With RPBE//rev-vdW-DF2, we obtain for breakdown of CH$_3$C(C)CH already adsorbed on ruthenium (10$\bar{1}$1) into CH$_3$CC* and CH* (remark: not checked against measurements) a reaction energy for separately adsorbed reactants and products of -0.66 eV.
With rev-vdW-DF2//r2SCAN+rVV10, we obtain for the reaction MoCl5 → MoCl4* + Cl* at a full inhibitor layer of acetic acid (bound by AcOH → C2H3O* + O* + ½ H2; 3.9 per nm²) on clean Mo(110) (1.54 nm² cell) (remark: not checked against measurements) a reaction energy from the separated reactants to the adsorbed products of -2.65 eV.